Simulation summary

We ran r²SCAN+rVV10//rev-vdW-DF2 on the reaction Ti(C6H6)2* → Ti(cyclo[CCHCHCHCHCH])(C6H6)* + H* on Si-terminated C54-TiSi2(111) precovered with 15.4 Si per nm² (1.82 nm² cell) (remark: the same calculation in rev-vdW-DF2 missed its lab check on clean surfaces' barriers; the surface itself rearranges; the layer rearranges into a lower form than its reference; the barrier may be too high, as the path starts above the reactants' lowest state; the layer is metastable; the barrier may be too low, as DFT didn't follow the whole path) and found that its activation barrier for the back reaction starting from separately adsorbed products is 2.03 eV. We ran optB88-vdW//rev-vdW-DF2 on the elementary step SiH₄* → SiH₃* + H* on (CH₃)₃CN-covered Mo(110) with 2.9 preadsorbed (CH₃)₃CN per nm² (1.75 nm² cell) (remark: the same calculation in rev-vdW-DF2 missed its lab check on clean surfaces' barriers; an adsorbed state may be short-lived) and found that its activation barrier for the back reaction starting from separately adsorbed products is 0.60 eV.